cubic Sn₄As₃P (Pm3̄m, No. 221), neutral As vacancy (V_As), 32-atom cell | DFT-PBE | electronic density of states near the Fermi level (within about 0.4 eV) 0.425 states/eV per atom
trigonal HfWCN (P3m1, No. 156), Zr-on-Hf substitution (Zr_Hf), 1 in 9 | DFT-r2SCAN | electronic density of states near the Fermi level (within about 0.4 eV) 0.372 states/eV per atom
monoclinic Au₄Pb₂AsP₂Sb (Cm, No. 8) | TPSS | electronic density of states near the Fermi level (within about 0.4 eV) 0.346 states/eV per atom
orthorhombic VNbO₄ (Imm2, No. 44), F-on-O substitution (F_O) (next to 1 Nb and 2 V), 6.25% F | vdW-DF-cx (remark: doubtful: the average over energy may be far from the value at the Fermi level itself, and can even change the other way) | electronic density of states near the Fermi level (within about 0.4 eV) 0.312 states/eV per atom | spin polarization near the Fermi level 55.94 %
hexagonal rhodium metal (Rh) (P6₃/mmc, No. 194), neutral O in an interstitial position (Oᵢ), 36-atom cell | DFT-r2SCAN | electronic density of states near the Fermi level (within about 0.4 eV) 1.367 states/eV per atom
HfVN2 (P-6m2), neutral Hf interstitial, 32-atom cell | DFT-r2SCAN (remark: doubtful: a missing or small moment may come from starting with too little spin, or none) | electronic density of states near the Fermi level (within about 0.4 eV) 0.584 states/eV per atom
AgSnSe2 (R-3m), S substituting for Se, 1 in 14 | DFT-PBE | electronic density of states near the Fermi level (within about 0.4 eV) 0.282 states/eV per atom
hexagonal MoTaS₄ (P6̄m2, No. 187), neutral interstitial Ta (Taᵢ), 24-atom cell | DFT-PBEsol (remark: doubtful: the average over energy may be far from the value at the Fermi level itself, and can even change the other way) | electronic density of states near the Fermi level (within about 0.4 eV) 0.276 states/eV per atom
orthorhombic Si₇C (Amm2, No. 38), neutral Si vacancy (V_Si) (site 2 of 5), 32-atom cell | DFT-r2SCAN | electronic density of states near the Fermi level (within about 0.4 eV) 0.150 states/eV per atom
D022 vanadium trialuminide | DFT-r2SCAN | electronic density of states near the Fermi level (within about 0.4 eV) 0.201 states/eV per atom
hexagonal Nb₃CN₂ (P6̄m2, No. 187), P-on-C substitution (P_C), 1 in 4 | DFT-r2SCAN (remark: doubtful: the average over energy may be far from the value at the Fermi level itself, and can even change the other way) | electronic density of states near the Fermi level (within about 0.4 eV) 0.359 states/eV per atom
Co3S4 (Fd-3m), Al substituting for Co (4-fold site), 8.33% Al | r2SCAN+rVV10 | electronic density of states near the Fermi level (within about 0.4 eV) 0.562 states/eV per atom
orthorhombic SnSi₃C₂Ge₂ (Pmm2, No. 25) | DFT-PBEsol | electronic density of states near the Fermi level (within about 0.4 eV) 0.249 states/eV per atom
trigonal HfTi₂C₃ (P3̄m1, No. 164), Na-on-Hf substitution (Na_Hf), 1 in 4 | DFT-PBE | electronic density of states near the Fermi level (within about 0.4 eV) 0.280 states/eV per atom
SrCuP (P63/mmc), neutral P vacancy, 24-atom cell | DFT-r2SCAN | electronic density of states near the Fermi level (within about 0.4 eV) 0.227 states/eV per atom
cubic TaNb₃C₄ (Pm3̄m, No. 221) | DFT-PBE (remark: doubtful) | electronic density of states near the Fermi level (within about 0.4 eV) 0.353 states/eV per atom
orthorhombic hafnium (Hf) (Cmcm, No. 63) | PW91 | electronic density of states near the Fermi level (within about 0.4 eV) 0.914 states/eV per atom
Hf2Zr3CN4 (Cm), neutral N vacancy (site 2 of 4), 30-atom cell | optB88-vdW | electronic density of states near the Fermi level (within about 0.4 eV) 0.298 states/eV per atom
rhombohedral CoNiSi₄ (R3̄m, No. 166), Pt-on-Co substitution (Pt_Co), 1 in 4 | DFT-PBE | electronic density of states near the Fermi level (within about 0.4 eV) 0.212 states/eV per atom
cubic Ni₇Au (Fm3̄m, No. 225), Zn-on-Au substitution (Zn_Au), 1 in 4 | DFT-r2SCAN | electronic density of states near the Fermi level (within about 0.4 eV) 1.129 states/eV per atom | largest single-site spin moment (m_max) 0.882 μB
monoclinic Mo₆C₅ (C2/m, No. 12), B-on-C substitution (B_C) (site 2 of 3), 1 in 15 | DFT-r2SCAN | electronic density of states near the Fermi level (within about 0.4 eV) 0.550 states/eV per atom
monoclinic TiPt₃SSe₇ (Pm, No. 6), neutral Se vacancy (V_Se) (site 6 of 7), 24-atom cell | MS2 | electronic density of states near the Fermi level (within about 0.4 eV) 0.264 states/eV per atom
YCI, Te-on-I substitution (Te_I) in a sheet, 1 in 8 | AM05 | electronic density of states near the Fermi level (within about 0.4 eV) 0.262 states/eV per atom
trigonal Sn₂GeSe₆ (P3̄m1, No. 164), Bi-on-Sn substitution (Bi_Sn), 1 in 8 | rev-vdW-DF2 | electronic density of states near the Fermi level (within about 0.4 eV) 0.374 states/eV per atom